{"formula": "Cu2Ga", "sg": "P-3m1", "xc": "DFT-HSE06", "calculated energy gap [eV]": 0.0}
{"formula": "La3Y3Zn3AlSn2", "sg": "Imm2", "xc": "TM", "density of states within about 0.4 eV of the Fermi energy [states/eV per atom]": 0.639}
{"formula": "Pb4SSe2Te", "sg": "P4/mmm", "case": "(001) plane strained biaxially by -1%", "xc": "DFT-PBEsol", "volume per atom [A^3/atom]": 29}
{"formula": "LuY3Ag2", "sg": "P4/mmm", "xc": "DFT-r2SCAN", "basal-plane resistivity due to electron-phonon scattering at 300 K [μΩ cm]": 33.11, "c-axis resistivity due to electron-phonon scattering at 300 K [μΩ cm]": 138.5, "EPC constant λ": 0.449, "electron mean free path λ (300 K) [nm]": 3.651}